In experiments on the (110) surface of ZnTe (F-43m), the surface energy is 0.56 J/m² ((110) face, fracture energy, fracture experiments). LAK gives the (110) facet of zinc telluride (#216) (8.6 Å thin film) (remark: doubtful: it includes the strain energy of another functional's geometry) a surface energy γ of 0.3 J/m².